As1 Hf1 O5 Tl1 (space group #33)
functional: r²SCAN
rigidity modulus: 41 GPa
elastic modulus: 104 GPa

Li8 Mn3 Ni1 O12 (space group #3)
functional: r²SCAN+rVV10
rigidity modulus: 95 GPa
elastic modulus: 229 GPa

Ni1 Sb2 (space group #58)
functional: r²SCAN
rigidity modulus: 49 GPa
elastic modulus: 125 GPa

O1 Si1 Te1 (space group #14)
functional: r²SCAN+rVV10
rigidity modulus: 12 GPa
elastic modulus: 29 GPa

O3 Ta1 Tl1 (space group #221)
functional: r²SCAN+rVV10
rigidity modulus: 119 GPa
elastic modulus: 302 GPa

Mg3 Pt2 Sr1 (space group #191)
functional: r²SCAN
rigidity modulus: 34 GPa
elastic modulus: 88 GPa

Be1 La2 N3 Sr1 (space group #123)
functional: PBEsol
rigidity modulus: 52 GPa
elastic modulus: 133 GPa

K3CuS2 (space group R-3c)
functional: r²SCAN+rVV10
rigidity modulus: 9 GPa
elastic modulus: 25 GPa

Ca2 O3 (space group #13)
functional: r²SCAN+rVV10
rigidity modulus: 57 GPa
elastic modulus: 146 GPa

Ga1 Pt1 Sn1 (space group #216)
functional: r²SCAN
rigidity modulus: 26 GPa
elastic modulus: 73 GPa

Cd2 Li2 S3 (space group #166)
functional: r²SCAN+rVV10
rigidity modulus: 32 GPa
elastic modulus: 82 GPa

Ag3 P6 Si3 Sn2 (space group #217)
functional: r²SCAN+rVV10
rigidity modulus: 40 GPa
elastic modulus: 103 GPa

Cs1 N4 Ta1 W1 (space group #164)
functional: r²SCAN+rVV10
rigidity modulus: 23 GPa
elastic modulus: 59 GPa

Hg1 In1 P2 (space group #115)
functional: r²SCAN+rVV10
rigidity modulus: 16 GPa
elastic modulus: 45 GPa

Al1 Cd1 Cu1 S3 (space group #8)
functional: r²SCAN
rigidity modulus: 28 GPa
elastic modulus: 74 GPa

NiAs-type BeTe (space group #194)
functional: r²SCAN+rVV10
rigidity modulus: 17 GPa
elastic modulus: 48 GPa

O4 Sr1 W1 (space group #125)
functional: r²SCAN
rigidity modulus: 37 GPa
elastic modulus: 94 GPa

O25 Si1 V9 (space group #2)
functional: r²SCAN+U
rigidity modulus: 35 GPa
elastic modulus: 89 GPa

Ga2VO4(AsO4) (space group P3221)
functional: r²SCAN+rVV10
rigidity modulus: 19 GPa
elastic modulus: 47 GPa

Ni4BiSb3 (space group P-6m2)
functional: r²SCAN
rigidity modulus: 54 GPa
elastic modulus: 140 GPa

La3Ga14Pb2 (space group I4/mmm)
functional: r²SCAN
rigidity modulus: 18 GPa
elastic modulus: 47 GPa

Ni8 Si13 Zn3 (space group #216)
functional: r²SCAN
rigidity modulus: 65 GPa
elastic modulus: 173 GPa

Hf2 O6 Zr1 (space group #29)
functional: r²SCAN
rigidity modulus: 115 GPa
elastic modulus: 292 GPa

Ba2 Si1 (space group #62)
functional: PBEsol
rigidity modulus: 13 GPa
elastic modulus: 33 GPa